DFT results

Formula, Case, Method, Remark, "Core-level Ir 4f7/2 binding energy (from the Fermi level, calibrated to one measured line) [eV]", Core-level Ir 4f7/2 binding-energy shift (relative to the substrate's own line) [eV], Initial-state part of the Ir 4f7/2 shift (relative to the substrate's own line) [eV], Final-state (screening) part of the Ir 4f7/2 shift (relative to the substrate's own line) [eV]
clean (111) surface of iridium, "surface Ir atom (bonded to H and 9 Ir; level with the adsorbate-free surface's top heavy atom; one of 4 alike) beside the adsorbed product of the step SiH3* → SiH2* + H* (earlier: SiH4 dissociates at its bond to H), at a coverage of 0.98/nm²", r2SCAN ΔSCF on r2SCAN+rVV10 geometries, "its lab check passed, but had no case like this; one H had left the Si atom beforehand, which the equation doesn't show; the product may have lower forms", 60.35, -0.46, -0.46, 0.00